Simulation summary

1. three-coordinated Ge defect (2 × Ge, 1 × O neighbors) near the interface of Ge(001) with Al₂O₃, 0.3 Å into the Ge from interface 2, the lower (001) face of Ge against Al2O3, total charge 0, reaction: Ge• + H2 → Ge-H + H: LC-ωPBE (remark: one path at one site in one model; the released atom ends up bonded, not free; an end point may not be fully relaxed; more than one step, with one saddle converged; the path dips below its start; not checked against measurements) forward barrier 1.08 eV